formula & space group & method & ΔH$_f$ [eV per atom] & experimental value \\
\hline
Cr$_2$S$_3$ & R$\bar{3}$c, No. 167 & HSE06 hybrid DFT & -1.03 & Cr2S3 (phase not stated): formation enthalpy = -432.3 kJ/mol (298.15 K) \\
Lu2Mn3Ir & P63/mmc & r2SCAN meta-GGA & -0.44 & - \\